DFT results

| Crystal | Symmetry | Case | Theory | Remark | Result | measured |
|---|---|---|---|---|---|---|
| MgMnNb6 | #200 | uniaxially strained by -1.6% along [111] | hybrid DFT (HSE06) | - | density of states within about 0.2 eV of the Fermi energy 0.455 states/eV per atom; total energy per atom referenced to zero strain -1.489 meV/atom; longitudinal stress in uniaxial tension (+) or compression (−) 2.405 GPa | - |
| MgCr2TaO6 | R3 | on the lattice of MgV2TaO6 | DFT (r2SCAN) | - | mean nearest-neighbour (NN) spacing 1.993 Å; mean bond length between the Cr site and its 6 nearest neighbours 2.066 Å | - |
| C4H4I2ZnN2 | #15 | lattice parameters set to C4H4I2HgN2 values | rVV10 | - | electron band mass 2.42 m0 | - |
| CGe11Si2 | #160 | - | DFT (r2SCAN) | - | density of states within about 0.4 eV of the Fermi energy 0.056 states/eV per atom | - |
| Cu3CS4 | #121 | uniaxially strained by -0.5% along [001] | DFT (r2SCAN) | - | total energy per atom referenced to zero strain 0.075 meV/atom; longitudinal stress in uniaxial tension (+) or compression (−) -0.380 GPa | - |
| FeRuIrMgC | #47 | - | PBEsol+SOC | not the ground state | calculated bandgap energy 0.00 eV | - |
| Cd2InTaO6 | R3 | - | hybrid DFT (HSE06) | - | calculated bandgap energy 3.73 eV | - |
| TlSeS | #14 | pressure: 1.5 GPa | HSE12s | - | calculated smallest direct gap 1.533 eV | - |
| ZnMgSe2 | #156 | uniaxially strained by +3% along [0001] | DFT-PBEsol | - | hole eff. mass (directional harmonic avg.) 0.356 m0; total energy per atom referenced to zero strain 5.172 meV/atom; longitudinal stress in uniaxial tension (+) or compression (−) 2.375 GPa | - |
| AlBN2 | #12 | - | DFT (LDA) | doubtful: it includes the strain energy of another functional's geometry | formation energy per atom -1.12 eV per atom | - |
| Cr2InGaO8 | #164 | - | DFT (r2SCAN) | - | formation energy per atom -1.68 eV per atom | - |
| YCuZnGe2 | I4mm | - | DFT (LDA) | - | density of states within about 0.2 eV of the Fermi energy 0.292 states/eV per atom | - |
| SnLi4S4 | #121 | - | hybrid DFT (HSE06) | - | calculated smallest direct gap 3.911 eV; hole eff. mass (directional harmonic avg.) 0.836 m0 | SnLi4S4 (orthorhombic, Pnma): band gap = 3.54 eV |
| La2TiN2Se2 | I4/mmm | - | MGGAC | doubtful | electron band mass 0.33 m0 | - |
| Nb2Ta2GeP7 | #1 | - | SCAN | - | density of states within about 0.4 eV of the Fermi energy 0.311 states/eV per atom | - |
| Zr2Hf2C2SeS | #156 | P3m1 ordered phase, 5% dissimilar pairs | DFT-PBEsol | - | density of states within about 0.4 eV of the Fermi energy 0.200 states/eV per atom; energy relative to the P-6m2 ordering with 32% unlike pairs 2.968 meV/atom | - |
| Cu2PtAg | #13 | +2% (001) biaxial strain | DFT-PBEsol | - | density of states within about 0.2 eV of the Fermi energy 0.386 states/eV per atom; total energy per atom referenced to zero strain 9.135 meV/atom; mean in-plane normal stress in the tension-positive convention 5.220 GPa | - |
| ZnCuPtSr | #160 | - | hybrid DFT (HSE06) | - | density of states within about 0.2 eV of the Fermi energy 0.310 states/eV per atom; ⟨vF⟩ 7.401 10⁵ m/s; modulus of rigidity (Hill average) 25.69 GPa; isotropic Young's modulus in the Voigt–Reuss–Hill (VRH) scheme 67.41 GPa; C11 132.4 GPa; C12 64.02 GPa | - |
| InPtSi | Pnma | - | TM | - | formation energy per atom -0.35 eV per atom | - |
| CaAg6Sb2 | P4/mmm | - | r2SCAN-L | - | calculated bandgap energy 0.00 eV | - |
| PtNiRu2Si2 | #123 | - | DFT-PBEsol | - | formation energy per atom -0.37 eV per atom | - |
| Mg2RhAl | P63/mmc | - | DFT (r2SCAN) | - | density of states within about 0.2 eV of the Fermi energy 0.540 states/eV per atom; modulus of rigidity (Hill average) 38.63 GPa; isotropic Young's modulus in the Voigt–Reuss–Hill (VRH) scheme 101.1 GPa; C11 160.1 GPa; C12 82.76 GPa; C13 60.59 GPa | - |
| V3B4 | #71 | uniaxially strained by -1.5% along [001] | optB88-vdW | - | calculated bandgap energy 0.00 eV | - |
| Co4VSc3 | #166 | lattice parameters set to Sc3VRu4 values | PBEsol+DMFT | - | largest screened d-shell local moment in the paramagnetic phase 0.690 μB; maximum equal-time d-shell moment 2.092 μB; quasiparticle mass renormalisation 1.957 | - |
| Ag2SrTe2 | #15 | - | TASK | - | calculated bandgap energy 2.20 eV | - |
| Al6Co6Ti | #71 | +1% (001) biaxial strain | DFT-PBEsol | - | density of states within about 0.4 eV of the Fermi energy 1.085 states/eV per atom; DOS spin polarization near EF -34.11 %; maximum local spin moment 0.709 μB; total energy per atom referenced to zero strain 2.220 meV/atom; mean in-plane normal stress in the tension-positive convention 2.690 GPa | - |
| Ni3N | #182 | uniaxially strained by -1% along [11-20] | PET-MAD-S 1.6 (machine-learned potential) | - | cell volume per atom 9.6 Å^3/atom | - |
| FeCo4Ni2 | R3m | -1% biaxial strain in the (0001) plane | DFT-PBEsol | - | length of lattice vector a 2.426 Å; cell parameter along the c axis 42.55 Å; density 9.397 g/cc; mean nearest-neighbour (NN) spacing 2.426 Å; minimum distance from Ni to its nearest neighbors 2.426 Å; distance from Ni to its farthest first-shell neighbor 2.467 Å | - |
| SnMgBr6 | #148 | - | DD-PBE0 | - | calculated smallest direct gap 2.626 eV | - |
| CoAu4Cu3 | Pmmm | - | HISS | doubtful: it relaxed to a cell whose proportions differ from the given one's by over 8% | net magnetic moment μ 0.29 Bohr magnetons per atom | - |
| Mo5Ti | #65 | lattice parameters set to HfMo5 values | WC | - | density of states within about 0.2 eV of the Fermi energy 0.503 states/eV per atom | - |
| Al2OTe2 | #44 | - | PET-MAD-S 1.6+D3(BJ) (machine-learned potential) | doubtful: it relaxed to a cell whose proportions differ from the given one's by over 8% | K0 23 GPa | - |